Computed values

## beta-trisilicon tetranitride, carbon on the silicon site, charge -1, spin 1/2, about C1 symmetry, nucleus: N with 2 Si at 1.62 to 1.63 Å, 2.43 Å from the atom with the most spin
HSE06 hybrid DFT results
remark: this charge is never the stable one
isotropic ¹⁴N hyperfine coupling a: 21.1 MHz
axial ¹⁴N hyperfine coupling b (A∥ = a + 2b): 1.80 MHz
quadrupole coupling eQVzz/h of ¹⁴N: 0.88 MHz
field-gradient asymmetry η: 0.66
net spin on the atom (in its Voronoi cell): 0.042 electrons
net s spin on the atom (in its PAW sphere): 0.007 electrons

## wurtzite GaN (P63mc), B on Ga's site next to a vacancy of Ga, charge -1, spin 1, about C1 symmetry, nucleus: N with 3 Ga at 1.92 to 1.93 Å, 3.63 Å from the atom with the most spin
r²SCAN on HSE06 geometries results
remark: in a test radical the isotropic part was over 25% off the all-electron value
isotropic ¹⁴N hyperfine coupling a: 29.5 MHz
axial ¹⁴N hyperfine coupling b (A∥ = a + 2b): 17.9 MHz